| Compound | Space group | Case | Theory | Remark | Result |
|---|---|---|---|---|---|
| TDMAS/bare Pd(111) | - | coverage 0.95 per nm², intact | rev-vdW-DF2 | partly dissociated, with a bond stretched by over 18%; at best metastable, as a reacted form is lower in r2SCAN+rVV10 | shortest adsorbate–surface Si–Pd distance 2.32 Å |
| CTa | Fm-3m | in shear on (111) along [11-2], other stresses relaxed | DFT (r2SCAN) | past the first instability in r2SCAN | length of the most stretched Ta–C bond at 14% shear strain 2.310 Å; length of the most stretched Ta–C bond at 17.5% shear strain 2.335 Å; length of the most stretched Ta–C bond at 21% shear strain 2.362 Å; length of the most stretched Ta–C bond at 24.5% shear strain 2.389 Å; length of the most stretched Ta–C bond at 28% shear strain 2.418 Å; length of the most stretched Ta–C bond at 31.5% shear strain 2.450 Å |
| (101) surface of α-cristobalite SiO2 with 4.9 Q³ silanols/nm² | - | band of the B-O stretch of O bonded to B and Si (mixed with the B-O stretch of O bonded to B and Hf; one mode per cell) at the reacting site after the step B-O-H* + HfCl4 → B-O-HfCl3* + HCl (earlier: BCl3 binds at O-H and loses Cl as HCl, then H2O replaces the grafted group's Cl with OH, releasing HCl (twice)), 1.6 nm² cell | rev-vdW-DF2 | the product may have lower forms | mean length of the bonds involved in the stretch 1.356 Å |
| a-InGaZnO4 (6.9 OH/nm²) | - | band of the Si-O stretch of OH bonded to Ga and Si (one mode per cell) at the reacting site after the step O-SiH2(NHtBu)* + H2O → O-SiH2(OH)* + tBuNH2 (earlier: SiH2(NHtBu)2 binds at O-H and loses NHtBu as tBuNH2), 1.2 nm² cell | DFT-PBEsol | not checked against measurements; one small patch, and a learned potential made the glass; the product may have lower forms | out-of-plane IR intensity per cell 55 km/mol |
| amorphous gallium zinc oxide with an atomic Ga:Zn ratio of 1:2 | - | O atom (neighbours Ga at 1.82 Å (which has 4 O), Zn at 1.92 Å (4 O), Zn at 1.93 Å (4 O); 2.99 Å from the defect) at an O vacancy (charge 0; the missing O was bonded to 4 Zn; nearest metals Zn at 1.5 Å, Zn at 1.5 Å, Zn at 1.8 Å, Ga at 2.9 Å and Zn at 3.0 Å), 1 eV broadening, energy scale calibrated to ZnO's measured peak | r2SCAN with half a core hole | not checked against measurements; a learned potential made the glass | cross section at the 1st of 2 maxima in the O K-edge NEXAFS spectrum 1.30 Mb; O K-edge XAS peak cross-section (peak 2 of 2) 1.29 Mb |
| clean α-Al2O3(1-102) surface | - | ordered monolayer of the sulfonic acid C10H5F17O3S (R-SO3H → RSO3* + H*, R = 1H,1H,2H,2H-perfluorodecyl, H* on a surface anion), 3.08 molecules per nm², 3 per cell | optB88-vdW on rev-vdW-DF2 geometries | this kind of calculation missed its lab check; such changes were mostly too negative | Φ_coated − Φ_uncoated (step in E_vac at zero band bending) 0.61 eV |
| amorphous gallium zinc oxide with an atomic Ga:Zn ratio of 1:5 | - | Zn atom (bonded to 5 O at 1.99 to 2.25 Å), defect-free, quenched sample 3 | DFT (r2SCAN) | such values missed their lab check; a learned potential made the glass | electric quadrupole interaction constant C_Q(⁶⁷Zn) 25.0 MHz; electric field gradient asymmetry parameter 0.34 |
| Wulff shape of monoclinic (P21/c) Hf0.5Zr0.5O2 | - | with water at a chemical potential of -1.0 eV from a free molecule's energy at 0 K, built from the faces (-101), (-111), (001), (010), (011), (100), (101), (110), (111) | r2SCAN+rVV10 | not checked against measurements | (111) facet share of the total surface area 12 %; (001) facet share of the total surface area 8 % |
| fluorinated wurtzite ZnO(10-10) slab, 11.9 F per nm² | - | surface Zn atom (bonded to F, and to C of the adsorbate; 0.4 Å above the adsorbate-free surface's top heavy atom) beside reacted GaMe3 (split into C2H6Ga (on F and O) and CH3 (on Zn)), coverage 0.75 per nm² | r2SCAN ΔSCF on r2SCAN+rVV10 geometries | its lab check passed, but had no case like this; the surface is metastable, as it has a lower form; its calibration, in a metal, may not carry over; other products may be lower | binding energy Eb of the zinc 2p3/2 level with respect to the vacuum level of the surface without adsorbates (calibrated to one measured line) 1029.26 eV |
| adsorbate-free monoclinic HfO2(-111) | - | band of the Mo-O stretch of O bonded to Hf and Mo (one mode per cell) at the reacting site after the step MoCl5 → MoCl4* + Cl*, 1.3 nm² cell | r2SCAN+rVV10 | the product may have lower forms | mean length of the bonds involved in the stretch 1.746 Å; k∥ (Cartesian, interatomic, along the bond) 32.5 eV/Å² |
| NTa | P-6m2 | Au_i defect | optB86b-vdW on r2SCAN geometries | not checked against measurements; it pushes an atom of N off its site | solution energy of Au relative to bulk Au 13.59 eV |
| SiH2I(ads) → SiHI(ads) + H(ads) on HfSi(210) (Si termination, b < c < a setting) | - | - | harmonic transition-state theory on r2SCAN+rVV10//rev-vdW-DF2 | the same calculation in rev-vdW-DF2 missed its lab check on barriers; the barrier may be far too high, as the path may not begin at the reactant's lowest pose | log10 of the forward rate constant in s⁻¹ at 200 °C 8.8; log10 of the forward rate constant in s⁻¹ at 300 °C 9.5; log10 of the forward rate constant in s⁻¹ at 400 °C 10.1; log10(k_rev/s⁻¹) at 300 °C, per site at unit coverages 10.3 |
| Nb | Im-3m | Be_Nb defect | PBEsol on r2SCAN geometries | not checked against measurements | solution energy of Be relative to bulk Be 0.66 eV |
| O_i near the Al2O3/GaN(0001) interface | - | 2.2 Å into the GaN from interface 1, the Ga face, (0001), of GaN against Al2O3, bonded to 4 Ga at charge +2, bonded to 3 Ga at charge -2 | hybrid DFT (HSE06) | one site in one model; the defect moves or rebonds away from this site; its depth differs with its charge; this method missed its lab check | isotropic part of the 14N hyperfine tensor at the atom with the largest spin, charge state +1 38.0 MHz |
| ZnTe (F-43m) with As on 3.12% of the Te sites (5.6×10²⁰ cm⁻³) | - | periodic array of neutral dopants, at the undoped r2SCAN+rVV10 lattice, no spin-orbit coupling | TASK on r2SCAN geometries | not checked against measurements | EV − EF 0.156 eV; εc − εF 2.726 eV |
| Ta(NtBu)(NEt2)3 adsorbed on fluorinated rutile TiO2(110), with 5.2 terminal F and 5.2 bridging F per nm² | - | coverage 0.65 per nm², intact | HSE06-D3//r2SCAN+rVV10 | not checked against measurements; its spin isn't that in which it was relaxed; the program warned about an electronic state; the gap nearly closes, so it's sensitive to the cell and method; depends on the slab's thickness; the surface is metastable, as it has a lower form | adsorption energy (negative if bound) -1.83 eV |
| bare Co(0001) | - | surface Co atom (bonded to 9 Co, and to Al of the adsorbate; level with the adsorbate-free surface's top heavy atom; one of 3 alike) beside the adsorbed product of the step AlMe* → Al* + Me* (earlier: AlMe3 monomer dissociates at its bond to Me, then the fragment gives Me to the face), coverage 1.19 per nm² | r2SCAN+rVV10 | the product may have lower forms | smallest bond length d(Co–Co) 2.36 Å; length of the longest cobalt–cobalt bond 2.60 Å; interatomic distance of the Co-Al bond (substrate to adsorbate) 2.32 Å |
| dissociative electron attachment to gas-phase AlCl(NiPr2) producing AlCl⁻ and NiPr2 | - | - | CCSD(T)//ωB97X-D3(BJ) | not checked against measurements | thermochemical threshold at 0 K 1.72 eV |
| gaseous GeMe(OMe)3 | - | name: trimethoxy(methyl)germane | binary-encounter-Bethe (BEB) theory on Hartree-Fock orbitals with an ωB97M-V threshold | this method missed its lab check | maximum of the total ionization cross section σ_ion(E) for electron collisions 18.1 Å² |
| zinc-blende BN | - | migration of the As interstitial, path: the lowest for long-range travel, charge -1 | DFT-PBEsol | a rival form or path lies close; not checked against measurements | lowest eigenvalue of the saddle-point elastic dipole tensor relative to the orientation-averaged ground state (positive for lattice expansion) -17.8 eV; intermediate principal value of the saddle-point elastic dipole tensor relative to the orientation-averaged ground state (positive = expansive) -2.0 eV; highest principal value of the activation elastic dipole tensor (saddle point minus orientation-averaged ground state, positive for expansion) 20.5 eV |
| amorphous indium gallium oxide with an atomic In:Ga ratio of 1:2 | - | O atom (neighbours Ga at 1.83 Å (which has 4 O), Ga at 1.86 Å (4 O), In at 2.17 Å (5 O); 2.64 Å from the defect) at an O vacancy (charge 0; the missing O was bonded to 2 In and 2 Ga; nearest metals Ga at 1.5 Å, In at 1.8 Å, In at 2.2 Å, Ga at 2.5 Å and Ga at 3.7 Å) | LAK with a full core hole on r2SCAN geometries | such values missed their lab check; a learned potential made the glass | change in oxygen K-edge X-ray absorption onset energy from that of the same atom without the defect -0.24 eV; shift in the center of gravity of the O K-edge absorption relative to the same atom without the defect -0.23 eV |
| gaseous WH5 | - | name: tungsten pentahydride | G0W0@ωB97X-D3(BJ)//ωB97X-D3(BJ) | not checked against measurements | electron binding energy of occupied level 1, numbered downward from the highest with degenerate levels taken together 8.7 eV; electron binding energy of occupied level 2, numbered downward from the highest with degenerate levels taken together 10.9 eV; electron binding energy of occupied level 3, numbered downward from the highest with degenerate levels taken together 11.6 eV; electron binding energy of occupied level 4, numbered downward from the highest with degenerate levels taken together 11.8 eV; electron binding energy of occupied level 5, numbered downward from the highest with degenerate levels taken together 12.2 eV; electron binding energy of occupied level 6, numbered downward from the highest with degenerate levels taken together 14.1 eV |
| Ta | Im-3m | Ar trapped at a vacancy | PBEsol on rescaled r2SCAN geometries | not checked against measurements | common logarithm of the vacancy content per matrix atom that puts half of the Ar in Ar–vacancy complexes at 100 °C -63.0; common logarithm of the vacancy content per matrix atom that puts half of the Ar in Ar–vacancy complexes at 400 °C -35.4; common logarithm of the vacancy content per matrix atom that puts half of the Ar in Ar–vacancy complexes at 800 °C -22.6 |
| interstitial H in amorphous In-Hf oxide (In:Hf = 5:1) | - | mean over sites | r2SCAN + transition-state theory | a learned potential made the glass; not checked against measurements | lg(k/s⁻¹) of the lowest-barrier H⁺ hop to a different O at 100 °C, charge state +1 4.9; lg(k/s⁻¹) of the lowest-barrier H⁺ hop to a different O at 250 °C, charge state +1 7.2; lg(k/s⁻¹) of the lowest-barrier H⁺ hop to a different O at 400 °C, charge state +1 8.5 |